Simulation summary

With r²SCAN, we obtain for the titanium tantalum carbide Ti2TaC (P21/m, No. 11) a ΔHf of -0.53 eV/atom.
With PBEsol, we obtain for the iron vanadium nitride FeV2N3 (P-6m2, No. 187) a net magnetization of 0.00 μ_B/atom.
With r2SCAN+rVV10, we obtain for a (100)-oriented surface of mercury beryllium selenide Hg7BeSe8 (F-43m, No. 216) an IP of 5.63 eV.
With G0W0@r2SCAN, with r2SCAN's spin-orbit correction, we obtain for TeS7 (P21, No. 4) (light: 450, lifetime: 1, gap: G0W0, bands: semilocal) a computed band gap Eg in the photovoltaic cell of 3.00 eV.
With r2SCAN+rVV10, we obtain for Ni4Pd intermetallic (I4/mmm, No. 139) an elastic shear modulus of 94 GPa and a modulus of elasticity of 247 GPa.
With r2SCAN+rVV10, we obtain for the strontium cadmium arsenide Sr2CdAs2 (Cmc21, No. 36) a density ρ of 5.10 g cm⁻³, a formation energy with respect to competing phases of -73 meV per atom and a crystal binding energy relative to isolated atoms of 3.42 eV/atom.
With r2SCAN+rVV10, we obtain for Mg2(BO3)(OH) (Ama2, No. 40) a ΔHf of -2.50 eV/atom.
Calculations on a (10-14)-oriented surface of calcium scandium oxide CaScO2 (R-3m, No. 166) with r²SCAN yield a work function φ of 3.10 eV.
Calculations on Rh2WO7 (P21) with r2SCAN+rVV10 (remark: the magnetic order is undecided) yield a largest atomic magnetic moment of 0.40 Bohr magnetons, a magnetization of 0.17 T, an absolute spin polarisation at the Fermi level of 22 % and an E(lowest non-FM order) − E(FM) of 0.0 meV per magnetic atom.
Calculations on Ni6CoMn8O23F (P1, No. 1) with HSE06 yield a net magnetization of 0.21 μ_B/atom.
With r²SCAN, we obtain for NaTh2AgSb2O2 (P-4m2, No. 115) a ΔHf of -1.96 eV/atom.
Calculations on the (310) surface of Mn3SnB (Pm-3m) with r²SCAN yield a work function φ of 4.18 eV.
Calculations on a (213)-oriented surface of Mn2ZnGa intermetallic (I4/mmm, No. 139) with r²SCAN yield a work function φ of 4.22 eV.
Calculations on Ni2Mo3N6 (P63/mcm) with r²SCAN yield a net magnetization of 0.00 μ_B/atom.
With r²SCAN, we obtain for Ti2Zn3Sn intermetallic (Cmmm, No. 65) a ΔHf of -0.23 eV/atom.
Calculations on La2PdSiO6 (Pmma) with r²SCAN yield a density ρ of 6.35 g cm⁻³, a formation energy with respect to competing phases of 182 meV per atom, a crystal binding energy relative to isolated atoms of 6.19 eV/atom and a DOS at the Fermi level of 0.16 per eV per atom.